First-principles data

[DFT-r2SCAN] Au1 Pd1 Sb2, (10-10) thin film, with a thickness of about 15 Å: average DOS within approximately ±0.2 eV of the Fermi level = 0.445 states/eV per atom
[DFT-r2SCAN] Ga1 Rh6 Sc5 (001) surface (space group Immm, No. 71), 6.7 Å thick film: average DOS within approximately ±0.2 eV of the Fermi level = 0.539 states/eV per atom